[DFT-LDA] SrLaFe2O6 (space group P4/mmm), spins ferromagnetic: electronic density of states near the Fermi level (within about 0.2 eV) = 0.318 states/eV per atom, spin polarization near the Fermi level = -50.26 %, largest atomic spin magnetic moment = 2.493 μB